Simulation summary

Formula, Space group, Method, Remark, Electron effective mass [m₀]
KRb₃Tl₂I₆, "C2, monoclinic", DFT (r2SCAN), doubtful, 0.47
BaSiTe₃, "C2/m, monoclinic", MGGAC, -, 0.74
MoW₃N₈, "P6̄m2, hexagonal", optB86b-vdW, -, 0.69
MgInAlTe₄, "I4̄, tetragonal", mTASK, -, 0.44
Sr4CaS5, I4/mmm, WC, doubtful, 0.38
Cs₂TiTeO₆, "Fm3̄m, cubic", DFT (PBEsol), -, 0.44
CaMg₂Se₃, "Immm, orthorhombic", vdW-DF, -, 0.17
MgZn₇S₅Se₃, "P3m1, trigonal", DFT (PBEsol), -, 0.15